reaction Al(C2H5)2(EtCp)* → Al(C2H5)2* + (EtCp)* on Al-terminated Ni2Al3(10-11)
functional: harmonic transition-state theory on optB88-vdW//rev-vdW-DF2
remark: the same calculation in rev-vdW-DF2 missed its lab check on barriers
log10 of the reverse rate constant in s⁻¹ at 300 °C, per site at unit coverages: 8.9
log10 of the reactive sticking coefficient at 300 °C: 0.0

SiH3CH3* dissociation to SiH2CH3* + H* on the (100) face of Ni-terminated δ-Ni2Si, axes chosen so that b < a < c, carrying 5.7 Cl per nm², 1.05 nm² cell
functional: harmonic transition-state theory on rev-vdW-DF2
remark: this method missed its lab check on clean surfaces' barriers; the layer rearranges into a higher form than its reference, and a lower one may exist; the saddle is mainly another motion than the bond's breaking
log10 of the reverse rate constant in s⁻¹ at 300 °C, per site at unit coverages: 8.6

reaction Ir(MeCp)(cod)* → Ir(cyclo[C(CH2)CHCHCHCH])(cod)* + H* on Ir(111), cod: 1,5-cyclooctadiene
functional: harmonic transition-state theory on r2SCAN+rVV10//rev-vdW-DF2
remark: the same calculation in rev-vdW-DF2 missed its lab check on barriers; an adsorbate's ring lies on the surface, and has nearly left its metal
log10 of the reverse rate constant in s⁻¹ at 300 °C, per site at unit coverages: -18.7

reaction Ru(EtCp)2* → Ru(cyclo[C(CHCH3)CHCHCHCH])(EtCp)* + H* on Ru(0001)
functional: harmonic transition-state theory on r2SCAN+rVV10//rev-vdW-DF2
remark: the same calculation in rev-vdW-DF2 missed its lab check on barriers; an adsorbate's ring lies on the surface, and has nearly left its metal
log10 of the reverse rate constant in s⁻¹ at 300 °C, per site at unit coverages: -9.3